[LDA] Se5S3 (P1), under 6 GPa: calculated min. direct gap = 0.604 eV
[PBEsol] Rb2TlInO4 (P2/m), (010)-plane biaxial strain: +2%: V/N = 16.4 Å³ per atom
[LDA] HfSi2GeO8 (Cmm2): calculated band gap E_g = 2.66 eV
[r²SCAN+D3(BJ)] La6MoO12 (R-3): hole effective mass m_h* harmonically averaged over directions = 2.813 m₀